Calculated properties

| formula | case | method | remark | result |
|---|---|---|---|---|
| bare W(110) | reaction [C4H9S]* + Hf(NMe2)4 → NMe2* + [C4H9S]Hf(NMe2)3 (Hf(NMe2)4 = tetrakis(dimethylamido)hafnium) at a full inhibitor layer of butanethiol (bound by BuSH → C4H9S* + ½ H2; 6.1 per nm²), less one molecule per cell,, 1.48 nm² cell | r2SCAN+rVV10 | not checked against measurements; from a constrained structure, not a true saddle; the reference layer relaxed to a lower form | transition-state level, with the zero of energy at the separated reactants 4.54 eV; Ea from the adsorbed state 5.20 eV |
| clean (111) surface of copper | reaction Ru(EtCp)2 → Ru(EtCp)* + EtCp* (Ru(EtCp)2 = bis(ethylcyclopentadienyl)ruthenium) at a full inhibitor layer of 1,2-ethanedithiol (bound by ethanedithiol → C2H5S2* + ½ H2; 6.1 per nm²), less one molecule per cell,, 1.48 nm² cell | r2SCAN+rVV10 | not checked against measurements; a surface atom is drawn up, over an unknown barrier; from a constrained structure, not a true saddle; the reference layer relaxed to a lower form | transition-state level, with the zero of energy at the separated reactants 2.87 eV; Ea from the adsorbed state 3.70 eV |
| non-crystalline SiO2 with 4.1 surface OH groups per square nanometer | reaction O-[C3H9Si]* + Si(NCO)4 → O-Si(NCO)3* + [C3H9Si]NCO at a full inhibitor layer of (dimethylamino)trimethylsilane (bound by SiMe3(NMe2) + H* → SiC3H9* + C2H7N; 2.8 per nm²), 1.45 nm² cell | HSE06-D3(BJ)//r2SCAN+rVV10 | not checked against measurements; an unconfirmed saddle; one patch of a glass that a learned potential made; the slab has a lower form | transition-state level, with the zero of energy at the separated reactants 1.88 eV; Ea from the adsorbed state 2.65 eV |
| amorphous HfO2 with 6.7 OH per nm² | reaction O-H* + Hf(NMe2)4 → O-Hf(NMe2)3* + HNMe2 (Hf(NMe2)4 = tetrakis(dimethylamido)hafnium) at a full inhibitor layer of FC6H4NH2 (bound by FC6H4NH2 + OH* → C6H5NF* + H2O; 3.3 per nm²), 1.19 nm² cell | optB88-vdW//r2SCAN+rVV10 | not checked against measurements; a surface atom is drawn up, over an unknown barrier; from a constrained structure, not a true saddle; one patch of a glass that a learned potential made; the inhibitors move aside, over an unknown barrier | transition-state level, with the zero of energy at the separated reactants 0.03 eV; Ea from the adsorbed state 1.16 eV; TS energy on the inhibited surface relative to that on the uninhibited surface, each at its best site 2.04 eV |
| bare Ru(0001) | reaction CoCp2 → C10H9Co* + H* (by C-H scission; CoCp2 = bis(cyclopentadienyl)cobalt) at a full inhibitor layer of butanethiol (bound by BuSH → C4H9S* + ½ H2; 5.7 per nm²), 1.57 nm² cell | optB88-vdW//r2SCAN+rVV10 | not checked against measurements; a structure isn't fully relaxed; from a constrained structure, not a true saddle; the inhibitors move aside, over an unknown barrier | transition-state level, with the zero of energy at the separated reactants 4.52 eV; Ea from the adsorbed state 5.27 eV; TS energy on the inhibited surface relative to that on the uninhibited surface, each at its best site 5.81 eV |
| pristine TiN(100) | reaction Ru(tmm)(CO)3 → Ru(tmm)(CO)2* + CO* (Ru(tmm)(CO)3 = tricarbonyl(trimethylenemethane)ruthenium) at a full inhibitor layer of p-toluidine (bound by toluidine → C7H8N* + ½ H2; 5.6 per nm²), 1.78 nm² cell | r2SCAN+rVV10 | not checked against measurements; a surface atom is drawn up, over an unknown barrier; from a constrained structure, not a true saddle; its electronic state is in doubt | transition-state level, with the zero of energy at the separated reactants 6.13 eV; Ea from the adsorbed state 6.51 eV; TS energy on the inhibited surface relative to that on the uninhibited surface, each at its best site 6.90 eV |
| clean (110) surface of molybdenum | reaction Mo(CO)6 → Mo(CO)5* + CO* at a full inhibitor layer of octylphosphonic acid (bound by OctPO3H2 → PC8H18O3* + ½ H2; 5.9 per nm²), less one molecule per cell,, 1.54 nm² cell | rev-vdW-DF2//r2SCAN+rVV10 | not checked against measurements; other bonds change too; the inhibitors move aside, over an unknown barrier; the reference layer relaxed to a lower form; the top may be a constrained point on the way into the layer | transition-state level, with the zero of energy at the separated reactants 4.10 eV; TS energy on the inhibited surface relative to that on the uninhibited surface, each at its best site 8.73 eV |
| amorphous Si3N4 with surface densities of 4.3 NH2 and 4.3 NH per nm² | reaction [C7H5O2]* + Hf(NMe2)4 → NMe2* + [C7H5O2]Hf(NMe2)3 (Hf(NMe2)4 = tetrakis(dimethylamido)hafnium) at a full inhibitor layer of benzoic acid (bound by PhCOOH + NH2* → C7H5O2* + NH3; 4.3 per nm²), less one molecule per cell,, 1.16 nm² cell | ωB97M-V//r2SCAN+rVV10 | not checked against measurements; from a constrained structure, not a true saddle; its edge-sharing tetrahedra may be unusually reactive; one patch of a glass that a learned potential made; the slab has a lower form | transition-state level, with the zero of energy at the separated reactants 3.16 eV; Ea from the adsorbed state 3.99 eV |
| non-crystalline Al2O3 with 7.2 surface OH groups per square nanometer | reaction O-H* + MoO2(acac)2 → O-MoO2(acac)* + Hacac (MoO2(acac)2 = bis(acetylacetonato)dioxomolybdenum) at a full inhibitor layer of acetylacetone (enol) (bound by Hacac + OH* → C5H7O2* + H2O; 3.6 per nm²), 1.11 nm² cell | optB88-vdW//r2SCAN+rVV10 | not checked against measurements; one patch of a glass that a learned potential made; the slab has a lower form | transition-state level, with the zero of energy at the separated reactants 1.32 eV; adsorbed-product state energy with respect to the isolated reactants -0.35 eV; ΔE_rxn (separated reactants → separated products) 0.04 eV |
| Si0.5Ge0.5(100) carrying OH on the Si and H on the Ge of each dimer, alternately on either side of the row | reaction MoF6 → MoF6* (in which the surface's Si-Ge bond parts), 1.22 nm² cell | HSE06-D3(BJ)//r2SCAN+rVV10 | r2SCAN+rVV10 missed its lab check on barriers; a spin crossing wasn't calculated; its electronic state is in doubt; one random arrangement of the alloy; the path was followed in a higher electronic state | transition-state level, with the zero of energy at the separated reactants -0.68 eV |
| silicon (100) surface, 2×1 dimer reconstruction, with one chlorine atom on each dimer atom | reaction Cl* + HfCp(NMe2)3 → NMe2* + Hf(C5H5)Cl(NMe2)2 (HfCp(NMe2)3 = (cyclopentadienyl)tris(dimethylamido)hafnium), 1.18 nm² cell | rev-vdW-DF2//r2SCAN+rVV10 | r2SCAN+rVV10 missed its lab check on barriers; a lower path may exist | transition-state level, with the zero of energy at the separated reactants 0.68 eV |